Compound  Space group  System  Functional  Remark  Result
CdZnSe2  R3m  electrons  r2SCAN + spin-orbit coupling  -  thermopower S with 1e+18 carriers/cm³ at 900 K -365 uV/K; thermopower S with 1e+19 carriers/cm³ at 900 K -182 uV/K; thermopower S with 1e+20 carriers/cm³ at 900 K -64 uV/K
BeZnGe$_{2}$As$_{4}$  I-4  n-type carriers  r2SCAN + spin-orbit coupling  The undoped crystal's own electrons and holes change the coefficient by 10 μV/K or more up to 10¹⁸ per cm³ at 900 K, and the second set's often at heavier doping and lower temperature too. Those values hang on the gap, and on giving electrons and holes the same relaxation time. r2SCAN usually makes a gap too narrow. HSE06 gives these bands a gap of 1.20 eV  thermopower S with 1e+18 carriers/cm³ at 900 K -501 uV/K; thermopower S with 1e+19 carriers/cm³ at 900 K -414 uV/K; thermopower S with 1e+20 carriers/cm³ at 900 K -246 uV/K; thermopower S with 1e+21 carriers/cm³ at 900 K -130 uV/K
Au2P3  C2/m  electrons  r2SCAN + spin-orbit coupling  The undoped crystal's own electrons and holes change the coefficient by 10 μV/K or more up to 10¹⁹ per cm³ at 300 K, up to 10²⁰ at 600 K and up to 10²⁰ at 900 K, and the second set's often at heavier doping and lower temperature too. Those values, of which some even have their sign reversed, hang on the overlap, and on giving electrons and holes the same relaxation time. r2SCAN can close a real gap. HSE06 gives these bands no gap  thermopower S with 1e+18 carriers/cm³ at 900 K 9 uV/K; thermopower S with 1e+19 carriers/cm³ at 900 K 4 uV/K; thermopower S with 1e+20 carriers/cm³ at 900 K -44 uV/K; thermopower S with 1e+21 carriers/cm³ at 900 K -74 uV/K
RbHoS$_{2}$ (rubidium holmium sulfide)  R-3m  free holes  HSE06  -  thermopower S with 1e+18 carriers/cm³ at 900 K 713 uV/K; thermopower S with 1e+19 carriers/cm³ at 900 K 515 uV/K; thermopower S with 1e+20 carriers/cm³ at 900 K 319 uV/K; thermopower S with 1e+21 carriers/cm³ at 900 K 148 uV/K
BaMgTe2O7  Ama2  electrons  r2SCAN + spin-orbit coupling  -  thermopower S with 1e+18 carriers/cm³ at 900 K -679 uV/K; thermopower S with 1e+19 carriers/cm³ at 900 K -481 uV/K; thermopower S with 1e+20 carriers/cm³ at 900 K -282 uV/K; thermopower S with 1e+21 carriers/cm³ at 900 K -88 uV/K
Ag$_{2}$SnTe$_{3}$ (silver tin telluride)  Cmc2$_{1}$  free holes  r2SCAN + spin-orbit coupling  The undoped crystal's own electrons and holes change the coefficient by 10 μV/K or more up to 10¹⁸ per cm³ at 300 K, up to 10¹⁹ at 600 K and up to 10²⁰ at 900 K, and the second set's often at heavier doping and lower temperature too. Those values, of which some even have their sign reversed, hang on the gap, and on giving electrons and holes the same relaxation time. r2SCAN usually makes a gap too narrow. HSE06 gives these bands a gap of 0.38 eV  thermopower S with 1e+18 carriers/cm³ at 900 K -41 uV/K; thermopower S with 1e+19 carriers/cm³ at 900 K 5 uV/K; thermopower S with 1e+20 carriers/cm³ at 900 K 189 uV/K; thermopower S with 1e+21 carriers/cm³ at 900 K 95 uV/K
Mg$_{6}$Bi$_{2}$PN  Fm-3m  free holes  HSE06 + spin-orbit coupling  -  thermopower S with 1e+18 carriers/cm³ at 900 K 175 uV/K; thermopower S with 1e+19 carriers/cm³ at 900 K 351 uV/K; thermopower S with 1e+20 carriers/cm³ at 900 K 190 uV/K; thermopower S with 1e+21 carriers/cm³ at 900 K 102 uV/K
Ag$_{2}$TiO$_{3}$ (silver titanium oxide)  C2/c  n-type carriers  r2SCAN + spin-orbit coupling  -  thermopower S with 1e+18 carriers/cm³ at 900 K -676 uV/K; thermopower S with 1e+19 carriers/cm³ at 900 K -478 uV/K; thermopower S with 1e+20 carriers/cm³ at 900 K -282 uV/K; thermopower S with 1e+21 carriers/cm³ at 900 K -101 uV/K
ordered MgSn$_{0.5}$Si$_{0.5}$As$_{2}$  I-4  free holes  HSE06 + spin-orbit coupling  -  thermopower S with 1e+18 carriers/cm³ at 900 K 696 uV/K; thermopower S with 1e+19 carriers/cm³ at 900 K 498 uV/K; thermopower S with 1e+20 carriers/cm³ at 900 K 305 uV/K; thermopower S with 1e+21 carriers/cm³ at 900 K 139 uV/K
P  P-3m1  free holes  r2SCAN + spin-orbit coupling  The undoped crystal's own electrons and holes change the coefficient by 10 μV/K or more up to 10¹⁹ per cm³ at 600 K and up to 10²⁰ at 900 K, and the second set's often at heavier doping and lower temperature too. Those values, of which some even have their sign reversed, hang on the gap, and on giving electrons and holes the same relaxation time. r2SCAN usually makes a gap too narrow. HSE06 gives these bands a gap of 0.81 eV  thermopower S with 1e+18 carriers/cm³ at 900 K -126 uV/K; thermopower S with 1e+19 carriers/cm³ at 900 K -69 uV/K; thermopower S with 1e+20 carriers/cm³ at 900 K 200 uV/K; thermopower S with 1e+21 carriers/cm³ at 900 K 87 uV/K
Na$_{3}$VOS$_{3}$  Cmc2$_{1}$  n-type carriers  HSE06 + spin-orbit coupling  -  thermopower S with 1e+18 carriers/cm³ at 900 K -786 uV/K; thermopower S with 1e+19 carriers/cm³ at 900 K -587 uV/K; thermopower S with 1e+20 carriers/cm³ at 900 K -389 uV/K; thermopower S with 1e+21 carriers/cm³ at 900 K -191 uV/K
CaAg$_{2}$Te$_{2}$ (calcium silver telluride)  P-3m1  free holes  r2SCAN + spin-orbit coupling  -  thermopower S with 1e+18 carriers/cm³ at 900 K 617 uV/K; thermopower S with 1e+19 carriers/cm³ at 900 K 422 uV/K; thermopower S with 1e+20 carriers/cm³ at 900 K 241 uV/K; thermopower S with 1e+21 carriers/cm³ at 900 K 91 uV/K